Simulation summary

| compound | method | remark | result | measured |
|---|---|---|---|---|
| face-centered cubic Al(111)/trigonal SnSe2(0001) | r2SCAN+rVV10 | - | shortest interatomic distance across the interface 2.38 Å; interfacial dipole -1.40 eV | - |
| tetragonal CoPt(001)/cubic TiPtGe(100) | r2SCAN+rVV10 | - | shortest interatomic distance across the interface 2.52 Å; interfacial dipole 0.90 eV | - |
| tetragonal K2PtCl4(001)/monoclinic HfZrO4(001) [ferroelectric hafnia (100)] | r2SCAN+rVV10 | - | ideal work of separation 0.23 J/m²; shortest interatomic distance across the interface 2.72 Å; interfacial dipole -0.54 eV | - |
| Be(0001)/β-gallia-type Al2O3(100) interface | r2SCAN+rVV10 | this method failed its lab check | ideal work of separation 0.33 J/m²; interfacial work of adhesion (bounded above by 2γ of the metal) 0.33 J/m²; θ_c 147 ° | - |
| cubic ScS(100)/FeB-type TiB(001) | r2SCAN+rVV10 | - | ideal work of separation 2.13 J/m²; shortest interatomic distance across the interface 2.37 Å; contact potential difference -1.11 eV | - |
| Hf2Ni in contact with ZnO(0001) | r2SCAN meta-GGA | - | interfacial energy σ -5.40 J/m² | - |
| ScRe2 on Ge(111) | r2SCAN meta-GGA | - | interfacial energy σ 0.27 J/m² | - |
| Ta(110)/C49-type TiSi2(010) interface | r2SCAN+rVV10 | - | vertical distance across the interface 1.91 Å | - |
| YAs in contact with SiGe(110) | r2SCAN meta-GGA | - | interfacial energy σ 1.04 J/m² | - |
| face-centered cubic Au(111)/tetragonal Mo5Ge3(110) | r2SCAN+rVV10 | - | ideal work of separation 2.93 J/m²; shortest interatomic distance across the interface 2.69 Å; contact potential difference 0.85 eV | - |
| cubic ZnS(110)/tetragonal Tb2O2Te(101) heterointerface | r2SCAN+rVV10 with HSE06 band edges | 4f levels left out | valence band offset ΔE_v (positive if lower in Tb2O2Te) -1.40 eV; conduction band offset ΔE_c (positive if lower in Tb2O2Te) 0.24 eV | - |
| V3Si in contact with Si(111), with Ca segregation | r2SCAN with HSE06 band edges | this method failed its lab check | electron barrier height 0.26 eV; hole barrier height 0.86 eV | - |
| F-43m AlP(110) on Pnma LaScO3(100) | r2SCAN+rVV10 | - | ideal work of separation 2.01 J/m²; shortest interatomic distance across the interface 1.79 Å; interfacial dipole 1.90 eV | - |
| Cu2As in contact with GaN(000-1) | r2SCAN meta-GGA | - | interfacial energy σ 1.23 J/m² | - |
| NiSi2 in contact with CdS(0001) | r2SCAN meta-GGA | - | interfacial energy σ 0.89 J/m² | - |
| PdSb in contact with 4H-SiC(0001) | r2SCAN with HSE06 band edges | this method failed its lab check | electron barrier height 1.45 eV; hole barrier height 1.68 eV | - |
| F-43m AlAs(110) on Aem2 Bi2TeO5(100) | r2SCAN+rVV10 | - | ideal work of separation 0.87 J/m²; shortest interatomic distance across the interface 1.80 Å; interfacial dipole 1.49 eV | - |
| tetragonal BaTiO3(110)/monoclinic Pb2O3(100) | r2SCAN+rVV10 | - | ideal work of separation 0.85 J/m²; shortest interatomic distance across the interface 2.56 Å; interfacial dipole -0.33 eV | - |
| cubic CoSi(110)/bixbyite Gd2O3(110) | r2SCAN+rVV10 | this method failed a lab check: work of separation | ideal work of separation 1.45 J/m² | - |
| Pd5B2 on Si(110) | r2SCAN with HSE06 band edges | this method failed its lab check | electron barrier height 0.61 eV; hole barrier height 0.51 eV | - |
| Ga0.1875Al0.8125N/Al0.8125In0.1875N heterojunction (substrate: GaN(0001)) | HSE06 with spin–orbit coupling | - | conduction band offset ΔE_c (positive if lower in Ga0.1875Al0.8125N) -0.736 eV; calculated energy gap of Ga0.1875Al0.8125N 4.669 eV; calculated energy gap of Al0.8125In0.1875N 3.668 eV | - |
| V2B3 in contact with SiGe(110) | r2SCAN meta-GGA | - | interfacial energy σ 1.52 J/m² | - |
| Cu2Sb in contact with AlGaN2(10-10) | r2SCAN with HSE06 band edges | this method failed its lab check | electron barrier height 2.00 eV; hole barrier height 2.18 eV | - |
| a-HfO2/crystalline AuMo interface, with 7 O/nm² at the interface | r2SCAN meta-GGA | a learned potential made the glass; this method failed its lab check | effective work function 5.144 eV | - |
| orthorhombic RbO(011)/cubic K2Pt(110) | r2SCAN+rVV10 | - | ideal work of separation 0.24 J/m²; shortest interatomic distance across the interface 2.63 Å; interfacial dipole -0.85 eV | - |
| cubic SiGe(110)/cubic Si(110) heterointerface, lattice match 2 | HSE06 hybrid DFT | this method missed its lab check | valence band offset ΔE_v (positive if lower in Si) 0.39 eV; conduction band offset ΔE_c (positive if lower in Si) 0.28 eV | the interface of Si with Si0.5Ge0.5: valence band offset 360 meV (Si0.5Ge0.5's edge is the higher, film, strained, on unstrained Si (y = 0), error 60 meV, in situ x-ray photoemission), conduction band offset 165 meV (Si0.5Ge0.5's edge is the higher, film, strained superlattice, on Si0.75Ge0.25 buffer, thermally activated vertical transport) |
| Hf3Si2 in contact with Si(111), with P segregation | r2SCAN meta-GGA | - | interfacial energy σ 0.71 J/m² | - |
| wolframite-type InNbO4(110)/cubic CdSe(110) | r2SCAN+rVV10 | - | ideal work of separation 0.52 J/m²; shortest interatomic distance across the interface 2.24 Å; interfacial dipole -0.19 eV | - |
| Fm-3m Mg2Sn(110) on Pnma LaLuO3(100) | r2SCAN+rVV10 with HSE06 band edges | - | valence band offset ΔE_v (positive if lower in LaLuO3) 4.60 eV; conduction band offset ΔE_c (positive if lower in LaLuO3) -1.92 eV | - |
| rhombohedral Bi2Se3(0001)/t-HfO2(101) heterointerface | r2SCAN+rVV10 with HSE06 band edges | - | valence band offset ΔE_v (positive if lower in HfO2) 2.27 eV | - |
| tetragonal SnO(001)/tetragonal Ca2ZnN2(001) | r2SCAN+rVV10 | - | ideal work of separation 0.38 J/m²; shortest interatomic distance across the interface 3.54 Å; interfacial dipole 1.57 eV | - |
| cubic K2Se(111)/tetragonal Ca4As2O(001) heterointerface | r2SCAN+rVV10 with HSE06 band edges | - | valence band offset ΔE_v (positive if lower in Ca4As2O) -1.56 eV; conduction band offset ΔE_c (positive if lower in Ca4As2O) -0.46 eV | - |